{"compound": "bare W(110)", "system": "surface W atom (bonded to H and 10 W, and to C of the adsorbate; level with the adsorbate-free surface's top heavy atom) beside intact adsorbed benzotriazole, coverage 0.88 per nm²", "method": "r²SCAN on r²SCAN+rVV10 geometries", "ground-state Bader charge of W [e]": 0.12, "final-state partial charge on W from Bader analysis, including the charge of the core hole [e]": -0.47}